Computed values

crystal  space group  case  functional  remark  Hf-177 isotropic HFCC [MHz]  b(¹⁷⁷Hf) in A∥ = a + 2b [MHz]
monoclinic HfO2  P21/c  interstitial B, charge 0, spin 1/2, about C1 symmetry, nucleus: Hf with 7 O at 2.04 to 2.24 Å, 3.22 Å from the atom with the most spin  HSE06 hybrid DFT  hardly checked against measurements for such a metal; this charge is never the stable one; the orbital term is left out, and may be large; the isotropic part lacks core polarization  20.7  1.05